α-cristobalite SiO2(101) with 4.9 single silanols per nm², band of the O-H stretch of OH bonded to Hf (the highest in wavenumber of 3 such; one mode per cell) at the reacting site before the step Hf-O-H* + Zr(NMe2)4 → Hf-O-Zr(NMe2)3* + HNMe2 (earlier: HfCl4 binds at O-H and loses Cl as HCl, then H2O replaces the grafted group's Cl with OH, releasing HCl (three times)), 1.6 nm² cell by rev-vdW-DF2 -> mean length of the stretching bonds 0.964 Å